Computed values

Interstitial Nb in diamond cubic Si (Fd-3m) (charge +2, spin 3/2, about Td symmetry, nucleus: Si with 4 Si at 2.34 to 2.36 Å, 4.83 Å from the atom with the most spin, mean of 4 alike) was studied in HSE06 (remark: sensitive to the k-mesh), where its Voronoi spin population of the atom equals 0.031 electrons, its PAW-sphere s spin population of the atom equals 0.003 electrons, its site-projected net spin of p character (PAW sphere) equals 0.010 electrons and its Nd↑ − Nd↓ in the atom's PAW sphere equals 0.002 electrons.
MoOCl4 adsorbed on bare WC(0001), ending in W (simulation cell cross-section 0.88 nm²) was studied in rev-vdW-DF2//r²SCAN+rVV10 (remark: not checked against measurements), where its adsorption energy of the intact molecule, negative when bound equals -3.64 eV.
Within ωB97M-V//ωB97X-D3(BJ), the gas-phase dissociation Ni(CO)(CNMe) → Ni(CO) + CNMe (CNMe: methyl isocyanide) (remark: not checked against measurements) is found to have a bond dissociation energy D_0 of 1.90 eV.
Within ωB97M-V//ωB97X-D3(BJ), the gas-phase dissociative electron attachment e⁻ + SiHFClBr → SiFClBr⁻ + H (remark: not checked against measurements) is found to have a thermodynamic threshold energy at 0 K of 0.97 eV.
Within HSE06, a regular O atom near the interface of HfO2/SiO2 on Si(001) (2.2 Å into the amorphous SiO2 from interface 4, the lower (001) face of Si against SiO2, total charge +1, reaction: H in a bond of the channel → H on the interface's O) (remark: one path at one site in one model; not checked against measurements) is found to have a ΔE‡ (forward) of 1.14 eV, a reverse activation energy of 1.26 eV and an energy of the final state relative to the initial state of -0.12 eV.
A B_Si center in α-quartz silica (total magnetization (μB): 1 for q = 0, 0 for q = -1) was studied in DD-r²SCAN (remark: such values missed their lab check), where its lattice relaxation energy in charge state 0, starting from the relaxed structure of charge state -1 equals 1.87 eV and its lattice relaxation energy in charge state -1, starting from the relaxed structure of charge state 0 equals 2.73 eV.
A Ga atom (bonded to 4 O; 3.02 Å from the defect) at interstitial H (charge -1; as H on metal; nearest metals Ga at 1.8 Å, In at 1.8 Å, In at 2.9 Å, Ga at 3.0 Å and Ga at 3.3 Å) in amorphous In-Ga-O with In:Ga = 2:1 was studied in LAK on r²SCAN geometries (remark: such values missed their lab check; a learned potential made the glass; usually not the lowest form at this charge), where its C_Q(⁷¹Ga) equals -10.8 MHz.
Within r²SCAN+rVV10, the reaction RuCp2 → C10H9Ru* + H* (by C-H scission, on the surface's metal atoms; RuCp2 = bis(cyclopentadienyl)ruthenium) at a full inhibitor layer of trimethoxy(propyl)silane (bound by Si(nPr)(OMe)3 → SiC5H13O2* + CH3O*; 1.7 per nm²), less one molecule per cell, on clean (100) surface of TiN (simulation cell cross-section 1.78 nm²) (remark: not checked against measurements; from a constrained structure, not a true saddle) is found to have an ETS relative to the separated reactants of -0.20 eV, an Ea from the adsorbed state of 0.74 eV and a ΔE‡ shift of the TS level by the inhibitor (inhibited − uninhibited, best site on each) of -0.94 eV.
Within r²SCAN-D4//ωB97X-D3(BJ), gaseous ZnEt(OEt) (name: ethoxo(ethyl)zinc) (remark: not checked against measurements; the ion is at best metastable) is found to have an adiabatic electron affinity (EA_a) of 0.00 eV and a first VDE of the corresponding monoanion of 0.88 eV.
the surface reaction cyclo[CH(SiH2)CHCHCHCH]* → (C5H5)* + SiH2* over the Ni/Si-terminated (111) plane of NiSi was studied in RPBE//rev-vdW-DF2 (remark: not checked against measurements), where its reaction energy for separately adsorbed reactants and products equals -0.51 eV.
the elementary step Al(CH3O)Cl* + * → AlCl* + CH3O* on Al-terminated Al3Ta(110) was studied in optB88-vdW//rev-vdW-DF2 (remark: this method puts whole depositions too far uphill), where its reaction energy for separately adsorbed reactants and products equals 0.73 eV.
Within B3LYP-D4/C-PCM, the splitting of the silicon model compound SiH2F-SiH3 at the Si-Si bond by the OH⁻ anion in water (1 M etchant, 3 more waters treated explicitly, associative channel) (remark: this method missed its lab check; rough, as its top isn't a saddle) is found to have a Gibbs free energy rise ΔG (25 °C, between the two barrier-defining points of ωB97M-V) of 40.0 kJ/mol.
Interstitial Ta in monoclinic HfO2 (P21/c) (charge 0, spin 1/2, about C1 symmetry, nucleus: Ta with 6 O at 2.07 to 2.35 Å and 3 Hf at 2.60 to 2.83 Å, part of the defect and with the most spin) was studied in HSE06, where its Voronoi spin population of the atom equals 0.368 electrons, its PAW-sphere s spin population of the atom equals 0.100 electrons, its site-projected net spin of p character (PAW sphere) equals 0.012 electrons, its Nd↑ − Nd↓ in the atom's PAW sphere equals 0.271 electrons and its f-electron spin density integrated over the atomic PAW sphere equals 0.003 electrons.
Within transition-state theory on r²SCAN+rVV10, (diisopropylamino)silane adsorbed on clean Ru(0001) surface (1.01 nm² supercell, gas pressure 10 Pa) (remark: a lower, reacted state exists) is found to have a log10 of the fractional coverage of physisorbed or chemisorbed intact molecules in equilibrium with the gas at 250 °C, not counting reactions of -3.4.
Within PBEsol ΔSCF on r²SCAN+rVV10 geometries, a surface O atom (bonded to Ga and In, and to Ga of the adsorbate; 0.4 Å below the adsorbate-free surface's top heavy atom) beside the adsorbed product of the step O-GaEt2* + H2O → O-GaEt(OH)* + C2H6 (earlier: GaEt3 binds at O-H and loses Et as C2H6) on amorphous InGaZnO4 with 6.9 OH per nm² (coverage 0.86 per nm²) (remark: its lab check passed, but had no case like this; one small patch, and a learned potential made the glass; the surface is metastable, as it has a lower form; the product may have lower forms) is found to have an O 1s binding energy (referenced to the vacuum level of the adsorbate-free surface, calibrated to one measured line) of 535.09 eV and an O 1s relative binding energy (substrate line set to zero) of 0.44 eV.
cyclo[CH(SiH2)CHCHCHCH](ads) on Si-terminated MoSi2(10-11) (hexagonal phase) was studied in optB88-vdW//rev-vdW-DF2 (remark: the same calculation in rev-vdW-DF2 missed its lab check), where its formation energy relative to SiH4(g), CH4(g) and H2(g) equals 4.44 eV.